Calculated properties

TiN(100) partially O-substituted on the N sublattice at 11.2 per nm², initially bare, recoil ejection of TiO from the surface, TiO kicked as a unit along the outward surface normal, shared ligands included, bound by 4 Ti-O and 3 O-Ti bonds, Ti 0.88 Å below the topmost atom, 0.71 nm² supercell, T = 0 K by DFT (r2SCAN) -> mean Bader charge of the Ti bonded to it (before the kick) 1.47 e